Simulation summary

r2SCAN+rVV10 predicts that the reaction O-H* + AlMe3 → O-AlMe2* + CH4 (first ligand exchange) on hydroxyl-terminated α-Al₂O₃(0001), 15.3 bridging OH per nm² (surface supercell of 1.37 nm²) (remark: not checked against measurements) has a reaction energy (from the separated reactants to the separated products, at the best site found) of -2.67 eV.

harmonic transition-state theory on rev-vdW-DF2 gives Ru(acac)2(CO)₂* → Ru(acac)(CO)₂* + acac* (acac = acetylacetonate) on Ru(101̄5) with a preadsorbed H layer of 8.9 per nm² (1.69 nm² cell, acac: acetylacetonate) (remark: this method missed its lab check on clean surfaces' barriers; the barrier may be too high, as the path starts above the reactants' lowest state; DFT didn't follow the whole path; may be too fast, as any rise to the separated fragments isn't counted) a log10 of the forward rate constant in s⁻¹ (200 °C) of 7.2, a log10 of the forward rate constant in s⁻¹ (300 °C) of 8.1 and a log10 of the forward rate constant in s⁻¹ (400 °C) of 8.8.

PBEsol on r2SCAN geometries gives vacancy-assisted Bi migration in Al₃Sc in Pm3̄m, cubic (substitutional on the Al site, paired with V_Al) (remark: not checked against measurements; activation energies built on it missed their lab check) a migration barrier (in all three dimensions) of 1.16 eV and a top of the highest hop in which the guest moves (above the lowest guest-vacancy pair) of 0.78 eV.

ωB97M-V/C-PCM//B3LYP-D4 predicts that the aqueous cleavage of the Ga-O bond of Ga(OH)2(H2O)-OSi(OH)3 (a cluster model of a silicate of Ga) by H2O2 (keeping its O-O bond) (3 further explicit waters, etchant at 1 mol/L, a path on which the metal first binds the new group) (remark: this method missed its lab check; the change with temperature is unreliable; the metal has fewer neighbors than in many solids, so may react far more easily than its film; the metal may hold too few waters; ωB97M-V's barriers on metals are below measured ones; forms with a further bridge, which can be much lower, were left out) has a log10 of the Eyring rate per bond in s⁻¹ (80 °C, 1 mol/L of etchant) of 6.1.

PBEsol on HSE06 geometries predicts that an N dangling bond (backed by two Ga and one Al) (charge -1; 0.7 Å into the Al0.25Ga0.75N from the interface at the N face (000-1) of Al0.25Ga0.75N; nearest its centre are N at 0.0 Å, Si at 1.9 Å and Al at 1.9 Å) in a stack of Al₀.₂₅Ga₀.₇₅N/Si₃N₄ heterostructure formed on the polar surfaces of Al₀.₂₅Ga₀.₇₅N (remark: atoms' shifts narrowly missed their lab check; one small model of the interface; the defect has rebonded away from its first site) has an initial-state N 1s binding-energy shift caused by the defect (one atom 0.0 Å from the defect's centre) of -0.43 eV, an initial-state Si 2p binding-energy shift caused by the defect (one atom 1.9 Å from the defect's centre) of -0.36 eV, an initial-state Al 2p binding-energy shift caused by the defect (one atom 1.9 Å from the defect's centre) of -0.31 eV, an initial-state Ga 2p binding-energy shift caused by the defect (mean over 2 atoms 2.0 Å from the defect's centre) of -0.26 eV, an initial-state N 1s binding-energy shift caused by the defect (one atom 2.7 Å from the defect's centre) of -0.66 eV and an initial-state N 1s binding-energy shift caused by the defect (mean over 2 atoms 2.8 Å from the defect's centre) of -0.65 eV.

ωB97M-V/SMD//B3LYP-D4 predicts that the second intermediate in the aqueous cleavage of the Si-O bond of Si(NH2)3-OSiH3 (a cluster model of silicon oxynitride) by two HF (3 further explicit waters, etchant at 1 mol/L, its parts already together, associative path; at this point: adduct) has a Si-O Wiberg bond order (bond to the leaving group) of 0.68, an intrinsic atomic orbital charge on the central Si of 1.84 e, an intrinsic atomic orbital charge on the leaving O of -1.02 e and a Si-F Wiberg bond order (new bond) of 0.56.

r2SCAN predicts that a Ga atom (bonded to 4 O; 3.04 Å from the defect) at interstitial H (charge -1; as a hydroxyl; nearest metals Ga at 2.3 Å, Zn at 2.4 Å, Zn at 2.6 Å, Zn at 2.7 Å and Zn at 2.9 Å) in amorphous Ga-Zn-O with Ga:Zn = 1:1 (remark: such values missed their lab check; a learned potential made the glass; metals trap two of the electrons) has a quadrupole coupling C_Q of ⁷¹Ga of 20.0 MHz and a field-gradient asymmetry η of 0.38.

LDA on r2SCAN+rVV10 geometries predicts that a freestanding (001)-oriented ZrO₂ thin film 3 cation layers thick, cut from the ferroelectric orthorhombic Pca2_1 phase (polar c axis, OH⁻ groups added to the positive face and H⁺ ions to the negative face, 1 of each per 27 Å² surface cell) (remark: not checked against measurements; the bare film is only metastable) has an energy change from the bare film (per pair of charges put on the faces, taking up H2O, negative if favorable) of -3.577 eV.

ωB97X-D3(BJ) predicts that the transition state for protolytic cleavage in the gas-phase reaction of RuOF₄ and CH₃CH(CH₃)OH to form RuO(CH₃CH(CH₃)O)F₃ plus HF (on the S = 0 spin surface) has a magnitude of the imaginary frequency of 772 cm-1 and a total Hirshfeld charge on the first reactant's atoms of -0.14 e.

RPBE//r2SCAN+rVV10 predicts that initially bare Ir(100), after adsorbing 3.4 Br per nm² (1.18 nm² cell) (remark: r2SCAN+rVV10 missed its lab check on level shifts) has a work function of 4.79 eV and a change in work function from the unmodified surface of -0.62 eV.

LAK on r2SCAN geometries predicts that GaN (P63mc) with P on 6.25% of the N sites (2.7×10²¹ cm⁻³) (periodic array of neutral dopants, at the undoped r2SCAN lattice, no spin-orbit coupling) (remark: not checked against measurements) has a dopant scattering potential for electrons (rms matrix element times cell volume, between states 0.61 Å⁻¹ apart and 1.21 eV from the band edge) of 36 eV Å³.

LAK ΔSCF on r2SCAN geometries predicts that an In atom (neighbours O at 2.19, 2.23, 2.23, 2.29 and 2.42 Å; H at 1.78 Å; nearest metal Zn at 2.94 Å; 1.78 Å from the defect) at an O vacancy holding one H (charge -1; as H on metal; the missing O was bonded to 4 In; nearest metals In at 1.7 Å, In at 1.9 Å, In at 2.6 Å, In at 2.6 Å and In at 4.0 Å) in amorphous multicomponent oxide with In, Ga and Zn cations in a mole ratio of 10:1:1 (remark: not checked against measurements; a learned potential made the glass; it may ionize in a larger cell; metals trap two of the electrons, and in HSE06 such forms are almost never as stable as charge +1; without the cell's charged background, about 0.2 eV higher per unit of positive charge) has a core-level In 3d binding-energy shift (relative to its element's mean in the defect-free film) of -0.01 eV.

DD-RSH-CAM predicts that a Ta interstitial defect in rhombohedral LaAlO₃ (remark: a lower state may be missing; spin-orbit coupling matters here, and is left out; less sure for a partly filled d or f shell; r2SCAN misplaces the host's 4f levels; the host's gap may be too wide; this method missed its lab check) has a transition level above valence band (+2/+1) of 4.66 eV and a transition level below conduction band (+2/+1) of 1.75 eV.

HSE06-D3(BJ)//r2SCAN+rVV10 predicts that the etch reaction BaF2(s) + 2 NH3(g) → BaF2(NH3)2(g) of BaF₂(s) in Fm-3m (remark: only r2SCAN+rVV10 has a lab check's verdict) has an overall reaction energy per atom removed of 2.70 eV.

PBE0-D3(BJ)//ωB97X-D3(BJ) gives the gas-phase protolysis SiFI3 + HI → SiI4 + HF a reaction enthalpy at 298 K of 45.8 kJ/mol.

HSE06 on r2SCAN geometries predicts that an H atom (of a hydroxyl; nearest O at 0.975 and 1.89 Å; its O has Zn at 1.97 Å (which has 4 O), In at 2.17 Å (6 O), In at 2.60 Å (6 O)) at interstitial H (charge -1; as a hydroxyl; nearest metals Zn at 2.4 Å, In at 2.6 Å, Ga at 2.6 Å, In at 2.7 Å and In at 2.9 Å) in amorphous In-Ga-Zn oxide (In:Ga:Zn = 3:1:1) (remark: such values missed their lab check, which had only other elements; a learned potential made the glass; metals trap two of the electrons, and in HSE06 such forms are almost never as stable as charge +1; includes a lasting rearrangement of the glass) has a quadrupole coupling C_Q of ²H of 0.263 MHz and a field-gradient asymmetry η of 0.04.

r2SCAN predicts that Ag substituting for C in HfC in Fm3̄m, cubic (remark: not checked against measurements) has a solution energy (against bulk Ag and diamond) of 5.29 eV.

HSE06 + one-dimensional multiphonon theory predicts that a H interstitial defect in zinc-blende AlAs (M_tot = 0 μ_B at q = +1, M_tot = 1 μ_B at q = 0) (remark: one charge is never the lowest (negative U); one vibration describes it poorly; from an extrapolated curve; such values missed their lab check badly, and real capture can be far faster) has a direct multiphonon capture cross-section at 300 K (electron capture at charge +1) of 2.1e-14 cm², a direct multiphonon capture cross-section at 150 K (electron capture at charge +1) of 1.1e-15 cm², a direct multiphonon capture cross-section at 450 K (electron capture at charge +1) of 4.9e-14 cm², a direct multiphonon capture coefficient at 300 K (electron capture at charge +1) of 4.2e-07 cm³/s and an activation energy of the capture cross-section near 300 K (electron capture at charge +1) of 0.07 eV.

r2SCAN gives an In atom (bonded to 5 O; to 6 O without the defect; 3.04 Å from the defect) at interstitial H (charge +1; as a hydroxyl; nearest metals Zn at 2.4 Å, In at 2.6 Å, In at 2.7 Å, In at 2.8 Å and Zn at 2.8 Å) in amorphous In-Zn-O with In:Zn = 5:1 (remark: not checked against measurements; a learned potential made the glass; without the cell's charged background, about 0.2 eV higher per unit of positive charge; with the core hole its sign may differ) an initial-state In 1s binding-energy shift (relative to its element's mean in the defect-free film) of -0.01 eV and an initial-state In 1s binding-energy shift (relative to the same atom without the defect) of 0.17 eV.

r2SCAN on HSE06 geometries gives As on N's site next to P on N's site in wurtzite GaN in P63mc (charge +1, spin 1/2, about C1 symmetry, nucleus: Ga with 2 N at 1.87 Å, 1 P at 2.23 Å and 1 As at 2.30 Å, 2.3 Å from the atom with the most spin) (remark: the isotropic part lacks core polarization; in a test radical the isotropic part was over 25% off the all-electron value) an isotropic ⁶⁹Ga hyperfine coupling a of -35.7 MHz and an axial ⁶⁹Ga hyperfine coupling b (A∥ = a + 2b) of 25.6 MHz.

RPBE on r2SCAN geometries gives vacancy-assisted Zn migration in AuAl₂ in Fm3̄m, cubic (substitutional on the Al site, paired with V_Al) (remark: the same calculation in r2SCAN missed its lab check) an activation energy of diffusion at a fixed vacancy concentration of 0.87 eV.

rev-vdW-DF2 predicts that the PtSSe-on-HfS₂ bilayer, AbC BcA stacked, with the PtSSe layer ordered S-Pt-Se upward (atomic planes listed from the bottom, A/B/C for anions, layers strained to share one in-plane unit cell) (remark: not checked against measurements) has a valence band maximum relative to the vacuum above of -5.592 eV and a conduction band minimum relative to the vacuum above of -4.665 eV.

r2SCAN on r2SCAN+rVV10 geometries predicts that an N atom (bonded to 2 H and C, and to La of the surface; donating 2 H bonds to O) of intact adsorbed aniline on bare hexagonal La2O3(0001) (coverage 0.83 per nm²) has a Bader charge of N (ground state) of -1.36 e.

r2SCAN+rVV10 predicts that polar orthorhombic (Pca21) HfO2 with La on 6.25% of the cation sites and compensating vacancies on 1.56% of the O sites, with the dopants filling adjacent cation planes in turn, normal to the polar phase's b axis (stress-free, Hf30La2O63 cell, uniform polarization reversal with the polar and spacer layers swapping roles) has a mean travel of the anions relative to the cations of 0.537 Å and an effective charge of an anion over its travel of -1.93 e.

r2SCAN+rVV10//rev-vdW-DF2 predicts that an adlayer of Me-amd on Al/Cu-terminated η2-CuAl(001) (axes b < c < a) (1.48 nm² cell, Me-amd: N,N'-dimethylacetamidinate) (remark: not checked against measurements; a forced packing, past saturation) has a mean formation energy per adsorbate (4.1 per nm², against CH4(g), NH3(g) and H2(g)) of 3.57 eV.

HSE06 ΔSCF on r2SCAN+rVV10 geometries predicts that an O atom (bonded to C and Si, and to Si of the surface) of intact adsorbed SiPh(OMe)3 on dried amorphous SiO2, with strained, exposed Si and 1.4 free OH per nm² (coverage 0.69 per nm²) (remark: not checked against measurements; one small patch, and a learned potential made the glass; the surface is metastable, as it has a lower form; at best metastable, as a reacted form is lower) has a core-level O 1s binding-energy shift (relative to O bonded to C and Si in gaseous SiPh(OMe)3) of 2.20 eV.

DD-PBE0 on HSE06 geometries predicts that Os substituting for Zn in wurtzite ZnO (charge +3, spin 1/2, about Cs symmetry, nucleus: Os with 5 O at 1.79 to 2.07 Å, part of the defect and with the most spin) has a net spin on the atom (in its Voronoi cell) of 0.694 electrons.

PBE0-D3(BJ)/SMD//B3LYP-D4 gives the wet-etch step in which aqueous HF₂⁻ breaks the Ga-N bond of the GaN cluster model GaF₂(H₂O)-NHGa(OH)₂(H₂O) (pathway with the entering group first bound to the metal, at 1 M etchant with 3 more explicit waters) (remark: this method missed its lab check; the change with temperature is unreliable; rough, as its top isn't a saddle; the metal has fewer neighbors than in many solids, so may react far more easily than its film; the metal may hold too few waters; ωB97M-V's barriers on metals are below measured ones; forms with a further bridge, which can be much lower, were left out) a log10 of the Eyring rate per bond in s⁻¹ (80 °C, 1 mol/L of etchant) of 3.5.

r2SCAN+rVV10//rev-vdW-DF2 gives CH₃OH* → CH₃O* + H* on Rh(111) at an hfac precoverage of 1.3 nm⁻² (1.57 nm² cell, hfac: hexafluoroacetylacetonate) (remark: not checked against measurements; the slab's lower magnetic state isn't used) a reaction energy (each species adsorbed separately) of 0.09 eV.

r2SCAN on HSE06 geometries gives Li substituting for Mg in rock-salt MgO (charge 0, spin 1/2, about C4v symmetry, nucleus: Mg with 6 O at 2.06 to 2.14 Å, 2.14 Å from the atom with the most spin, mean of 4 alike) (remark: HSE06, which gave the structure, may spread the hole too far; the isotropic part lacks core polarization) an isotropic ²⁵Mg hyperfine coupling a of 1.85 MHz and an axial ²⁵Mg hyperfine coupling b (A∥ = a + 2b) of -0.07 MHz.

TASK predicts that magnesium on the gallium site near the interface of a-Al₂O₃ on a-InGaZnO₄ (0.2 Å from interface 2 in a-InGaZnO₄, coordinated by 5 O) (remark: one site in one model; a metastable level in HSE06; the glass itself may hold the carrier; the same calculation in HSE06 missed its lab check) has a transition level above valence band of amorphous InGaZnO4 (0/-1) of 0.52 eV.

G0W0@ωB97X-D3(BJ)//ωB97X-D3(BJ) gives gaseous SnMe3(tBu) (name: (tert-butyl)trimethyltin) (remark: not checked against measurements) a binding energy of occupied level 2 (counted from the highest, with levels of like energy grouped) of 10.0 eV, a binding energy of occupied level 3 (counted from the highest, with levels of like energy grouped) of 11.7 eV, a binding energy of occupied level 4 (counted from the highest, with levels of like energy grouped) of 13.0 eV, a binding energy of occupied level 5 (counted from the highest, with levels of like energy grouped) of 13.6 eV, a binding energy of occupied level 6 (counted from the highest, with levels of like energy grouped) of 13.8 eV and a binding energy of occupied level 7 (counted from the highest, with levels of like energy grouped) of 14.1 eV.